Calculated properties

Task: estimate the rev-vdW-DF2//r2SCAN+rVV10 result for the reaction OH* + EtOH → OEt* + H2O (EtOH = ethanol) on amorphous SiO<sub>2</sub> with 4.1×10¹⁴ OH/cm² (1.45 nm² periodic slab model) (remark: r2SCAN+rVV10 missed its lab check on barriers; a higher saddle may lie on the way; one patch of a glass that a learned potential made; the saddle covers only part of the step; the slab has a lower form).
Answer: E<sub>a</sub> from the adsorbed state 1.33 eV and apparent barrier (transition state vs. separated reactants) 0.36 eV

Q: What does RPBE//r2SCAN+rVV10 give for the reaction N-H* + Ir(acac)3 → N-Ir(acac)2* + Hacac (first ligand exchange) on β-Si3N4(0001) with 6.0 NH2 and 6.0 NH per nm² (1.50 nm² cell) (remark: r2SCAN+rVV10 missed its lab check on barriers)?
A: The activation barrier from the adsorbed state is 2.20 eV, the ΔE‡_rev (referenced to an intermediate) is 0.65 eV and the overall activation energy, largest rise from any state to a later one, with desorption included is 3.03 eV.